{"compound": "tetragonal Al₂Ag₅(110) slab", "space_group": "No. 139", "system": "10.8 Å thick layer", "method": "DFT-r2SCAN", "density of states within about 0.2 eV of the Fermi level [states/eV per atom]": 0.335}
{"compound": "Ca2Ag6Zn", "space_group": "P-3m1", "system": "(0001) surface, 12.1 Å film", "method": "DFT-HSE06", "remark": "doubtful", "density of states within about 0.2 eV of the Fermi level [states/eV per atom]": 0.239}
{"compound": "hexagonal Bi₂GaZr₆(101̄0) slab", "space_group": "No. 189", "system": "13.3 Å thick layer", "method": "DFT-r2SCAN", "density of states within about 0.2 eV of the Fermi level [states/eV per atom]": 0.895}
{"compound": "orthorhombic ZnRu₆V₅(010) slab", "space_group": "No. 65", "system": "6.3 Å thick layer", "method": "HISS", "density of states within about 0.2 eV of the Fermi level [states/eV per atom]": 0.672}
{"compound": "CrTa₃", "system": "slab model of the (110) surface, thickness ≈ 9 Å, W substituted for the outermost Cr", "method": "DFT-PBEsol", "density of states within about 0.2 eV of the Fermi level [states/eV per atom]": 0.968}
{"compound": "hexagonal Zn₃Ni₂PtZr₃", "space_group": "No. 189", "method": "DFT (LDA)", "density of states within about 0.2 eV of the Fermi level [states/eV per atom]": 0.744}
{"compound": "orthorhombic CrTa₅(010) slab", "space_group": "No. 65", "system": "13.6 Å thick layer", "method": "DFT-PBEsol", "density of states within about 0.2 eV of the Fermi level [states/eV per atom]": 1.255}
{"compound": "IrPt8", "space_group": "I4/mmm", "system": "(100) surface, 8.3 Å film", "method": "DFT-r2SCAN", "density of states within about 0.2 eV of the Fermi level [states/eV per atom]": 1.830}
{"compound": "triclinic Sn₂Pd₁₃(100) slab", "space_group": "No. 2", "system": "9.0 Å thick layer", "method": "DFT-r2SCAN", "density of states within about 0.2 eV of the Fermi level [states/eV per atom]": 0.972}
{"compound": "Mg2PtSn", "space_group": "P4/mmm", "system": "(110) surface, 8.9 Å film", "method": "DFT (LDA)", "remark": "doubtful", "density of states within about 0.2 eV of the Fermi level [states/eV per atom]": 0.411}
{"compound": "tetragonal CoLaGeN(100) slab", "space_group": "No. 129", "system": "3.8 Å thick layer", "method": "DFT-r2SCAN", "density of states within about 0.2 eV of the Fermi level [states/eV per atom]": 0.336, "spin polarisation near the Fermi level [%]": -0.05, "largest spin moment on one atom [μB]": 1.401}
{"compound": "hexagonal CaC₁₂", "space_group": "No. 191", "system": "2D sheet, 2L", "method": "DFT-r2SCAN", "density of states within about 0.2 eV of the Fermi level [states/eV per atom]": 0.185}
{"compound": "NiSe", "space_group": "P63/m", "system": "(0001) surface, 7.5 Å film", "method": "DFT (LDA)", "density of states within about 0.2 eV of the Fermi level [states/eV per atom]": 0.811}
{"compound": "tetragonal Bi₂InY(110) slab", "space_group": "No. 123", "system": "11.8 Å thick layer", "method": "DFT (LDA)", "density of states within about 0.2 eV of the Fermi level [states/eV per atom]": 0.584}
{"compound": "Ga-III(110) slab", "system": "9.9 Å thick layer", "method": "DFT-r2SCAN", "density of states within about 0.2 eV of the Fermi level [states/eV per atom]": 0.423}
{"compound": "trigonal MoTaN₂", "space_group": "No. 164", "method": "mBEEF", "density of states within about 0.2 eV of the Fermi level [states/eV per atom]": 0.384, "mean Fermi velocity [10⁵ m/s]": 6.332}